Calculated properties

* orthorhombic SrSi$_{4}$O$_{9}$ (space group #40): a search for surface states (r2SCAN) calculated extent of occupied surface states into the band gap 0.26 eV